First-principles data

Calculations on In5AlCo8Mn2 in P2/m with HISS (remark: doubtful: it includes the strain energy of another functional's geometry) yield a mixing enthalpy with respect to R-3m MnCo4In3 and R-3m MnCo4Al3 of 6.545 meV/atom.